Simulation summary

DFT-PBEsol run on Ga1 Mn3, (10-10) surface slab, about 9 Å thick (remark: not the ground state; doubtful) finished: a = 4.085 Å, lattice constant b = 5.063 Å
DFT-r2SCAN run on MgZn2Se3 (space group P3m1) finished: a = 4.065 Å, unit cell dimension c = 9.998 Å, ρ = 4.549 g/cm3, mean nearest-neighbour distance = 2.469 Å, avg. distance from Zn to its 4 NNs = 2.472 Å
DFT-r2SCAN run on Cd1 Hg1 Te2, ultrathin sheet finished: a = 6.425 Å, distance between the outermost atomic planes = 3.783 Å
DFT-r2SCAN run on NiCu6Ge (space group Amm2) finished: a = 4.166 Å, lattice constant b = 5.098 Å, unit cell dimension c = 8.837 Å, ρ = 9.072 g/cm3, mean nearest-neighbour distance = 2.527 Å, avg. distance from Ni to its 12 NNs = 2.546 Å
DFT-r2SCAN run on Ir1 Nb2 Si2 (space group C2/m, monoclinic), Bi-on-Si substitution (BiSi) (next to 1 Ir, 7 Nb and 1 Si), 1 in 12 finished: a = 10.18 Å, lattice constant b = 3.831 Å, unit cell dimension c = 9.264 Å, avg. dopant–NN distance (9 neighbors) = 2.873 Å, atomic volume change ΔΩ/Ω_0 = 2.882 %
DFT-r2SCAN run on In4GaN5 (space group R3m) finished: a = 3.464 Å, unit cell dimension c = 42.61 Å
DFT-r2SCAN run on As4 Ca2 Mg1 Pd3 (space group P-4m2, tetragonal) finished: a = 4.250 Å, unit cell dimension c = 10.87 Å
DFT-r2SCAN run on Co4Ga3Ge (space group R3) finished: a = 6.540 Å, unit cell dimension c = 7.890 Å
DFT-r2SCAN run on Cu1 Ir1 Mg4 (space group I422, tetragonal), Ag-on-Mg substitution (AgMg), 1 in 32 finished: a = 6.329 Å, unit cell dimension c = 5.367 Å, avg. dopant–NN distance (15 neighbors) = 3.115 Å, atomic volume change ΔΩ/Ω_0 = -0.324 %
DFT-r2SCAN run on Pd3Tl2Se2 (space group R-3m), Te substituting for Se, 1 in 8 finished: a = 5.844 Å, unit cell dimension c = 15.29 Å, avg. dopant–NN distance (3 neighbors) = 2.604 Å, atomic volume change ΔΩ/Ω_0 = 1.283 %
DFT-r2SCAN run on ilmenite-type ZnGeO3 (space group R-3, rhombohedral), Ta-on-Ge substitution (TaGe), 1 in 8 finished: a = 5.031 Å, unit cell dimension c = 13.92 Å, avg. dopant–NN distance (6 neighbors) = 2.000 Å, atomic volume change ΔΩ/Ω_0 = 3.118 %
DFT-HSE06 run on Cl1 La1 O2 Pb1 (space group P21/m, monoclinic) finished: a = 6.996 Å, lattice constant b = 4.101 Å, unit cell dimension c = 8.360 Å, ρ = 6.002 g/cm3, mean nearest-neighbour distance = 2.466 Å, angle between the a and c axes of the conventional cell = 107.4 degrees
DFT-r2SCAN run on Rh2ZnGe (space group P4/mmm), Co substituting for Rh, 1 in 16 finished: a = 2.997 Å, unit cell dimension c = 5.997 Å, avg. dopant–NN distance (14 neighbors) = 2.741 Å, atomic volume change ΔΩ/Ω_0 = -0.811 %
DFT-PBEsol run on Co4 Hf1 V1 (space group F-43m, cubic) finished: a = 6.613 Å
DFT-r2SCAN run on Ge1 Hf4 Sn1 (space group P4/mcc, tetragonal), Al-on-Ge substitution (AlGe), 25% Al finished: a = 6.764 Å, unit cell dimension c = 5.444 Å, avg. dopant–NN distance (10 neighbors) = 2.811 Å, atomic volume change ΔΩ/Ω_0 = 0.612 %
r2SCAN+D3(BJ) run on W3S4Te2 (space group Cm) finished: a = 13.32 Å, lattice constant b = 3.288 Å, unit cell dimension c = 10.11 Å, ρ = 8.422 g/cm3, mean nearest-neighbour distance = 2.472 Å, angle between the a and c axes of the conventional cell = 123.6 degrees